Computed values

PBEsol gives AgCoSi2 (space group Pmc21) an electronic density of states near the Fermi level (within about 0.4 eV) of 0.383 states/eV per atom.
PBE gives the Hg_Tl defect in TlMg2Ba (space group Fm-3m) (substitution level 1/8) an electronic density of states near the Fermi level (within about 0.4 eV) of 0.408 states/eV per atom.
PBE gives α-NiS an electronic density of states near the Fermi level (within about 0.4 eV) of 0.709 states/eV per atom.
PBE gives Sb substituting for Sn in InSnO3Br (space group Pmmm) (1 in 4) an electronic density of states near the Fermi level (within about 0.4 eV) of 0.076 states/eV per atom.
r2SCAN gives the P_C defect in rock-salt VC (substitution level 1/16) an electronic density of states near the Fermi level (within about 0.4 eV) of 0.499 states/eV per atom.
r2SCAN predicts that CrMo3N4 (space group P-3m1) (remark: doubtful) has an electronic density of states near the Fermi level (within about 0.4 eV) of 0.485 states/eV per atom.
r2SCAN predicts that C15 ZrMo2 (space group Fd-3m) has an electronic density of states near the Fermi level (within about 0.4 eV) of 0.572 states/eV per atom.
LDA predicts that the Al_Mo defect in VMoS2Te2 (space group P-6m2) (substitution level 1/4) has an electronic density of states near the Fermi level (within about 0.4 eV) of 0.630 states/eV per atom, a spin polarisation in the vicinity of the Fermi level of -9.53 %, a total spin magnetic moment of the cell of 3.526 μ_B and a largest local spin magnetic moment μ_spin of 0.901 μ_B.
LDA predicts that SnGe3 (space group Cm) has an electronic density of states near the Fermi level (within about 0.4 eV) of 0.065 states/eV per atom.
PBEsol predicts that the Bi_Ge defect (2-fold site) in SnSi3C2Ge2 (space group Pmm2) (25% Bi-doped, at a (001) biaxial strain of +3% (ordered structure's axes)) has an electronic density of states near the Fermi level (within about 0.4 eV) of 0.216 states/eV per atom.
r2SCAN gives the neutral V_Hf defect (next to 4 N) in Hf4CN2 (space group Cmme) (28 atoms per supercell) an electronic density of states near the Fermi level (within about 0.4 eV) of 0.371 states/eV per atom.
r2SCAN+rVV10 predicts that a neutral O interstitial in RuCo5Al6 (space group P4/mmm) (24-atom cell) has an electronic density of states near the Fermi level (within about 0.4 eV) of 0.349 states/eV per atom.
PBE gives Ta2HfC3 (space group C2/m) an electronic density of states near the Fermi level (within about 0.4 eV) of 0.276 states/eV per atom.
PBEsol gives the neutral Y_Nb defect in NbYB4 (space group Pmmm) (24 atoms per supercell) an electronic density of states near the Fermi level (within about 0.4 eV) of 0.162 states/eV per atom.
r2SCAN predicts that the neutral N_i defect in MgZn2-type Re2Zr (36 atoms per supercell) (remark: doubtful: the average over energy may be far from the value at the Fermi level itself, and can even change the other way) has an electronic density of states near the Fermi level (within about 0.4 eV) of 0.803 states/eV per atom.
PBEsol gives the Sb_Sn defect (next to 4 Si) in SnGeSi (space group P3m1) (substitution level 1/8) an electronic density of states near the Fermi level (within about 0.4 eV) of 0.209 states/eV per atom.